First-principles data

Task: estimate the rVV10 result for Cu₂CrS₄ in P4̄2m.
Answer: lattice constant a 5.281 Å, lattice constant c 5.137 Å, density 3.562 g/cm³, mean distance to the nearest neighbour 2.192 Å and mean distance from Cu to its 4 nearest neighbours 2.285 Å